DFT results

formula & space group & method & formation energy from the elements [eV atom⁻¹] \\
\hline
rhombohedral HfLaN$_{2}$ & R$\bar{3}$m & r2SCAN meta-GGA & -1.78 \\
triclinic BGe$_{11}$Mn$_{11}$O$_{36}$Sc & P1 & r²SCANh & -2.05 \\
orthorhombic Ge$_{2}$Pt$_{3}$ & Cmcm & r2SCAN meta-GGA & -0.43 \\
tetragonal PPt$_{6}$Si$_{2}$ & I4/mmm & r2SCAN meta-GGA & -0.61 \\
Sc3CNCl2 & R3m & r²SCAN+rVV10 & -1.93 \\
ZnRhO3 & C2/m & r2SCAN meta-GGA & -1.13 \\
rhombohedral B$_{2}$LaO$_{6}$Sc & R$\bar{3}$ & HSE06 hybrid DFT & -3.19 \\
triclinic Ba$_{4}$IrO$_{7}$ & P$\bar{1}$ & r2SCAN meta-GGA & -2.31 \\
BaSrScGaSnO3 & Pbcm & r2SCAN meta-GGA & -2.42 \\
BaSn2O5 & P-1 & HSE06 hybrid DFT & -2.02 \\
L12 Ir$_{3}$Nb & - & r2SCAN meta-GGA & -0.68 \\
monoclinic CdHgP$_{4}$ & Pc & r²SCAN+rVV10 & -0.09 \\
orthorhombic SbSc$_{2}$SrW$_{4}$ & Cmcm & r2SCAN meta-GGA & -0.30 \\
hexagonal B$_{3}$C$_{3}$Lu & P$\bar{6}$2m & r²SCANh & -0.36 \\
rhombohedral Li$_{3}$Te$_{8}$Y$_{5}$ & R$\bar{3}$m & r²SCAN+rVV10 & -1.55 \\
orthorhombic GaN$_{4}$Na$_{4}$V & P2$_{1}$2$_{1}$2 & r2SCAN meta-GGA & -0.55 \\